* a 4-atom Ag cluster on bare monoclinic HfO2(-111), unreacted with the surface: PBEsol (remark: the same calculation in r2SCAN+rVV10 missed its lab check) energy of the heaped or upright form less the flat-lying form 0.14 eV
* cluster of 4 Ru atoms on a MoS2 monolayer, non-reacted adsorption configuration: r2SCAN+rVV10 (remark: this method missed its lab check) energy of the heaped or upright form less the flat-lying form -1.02 eV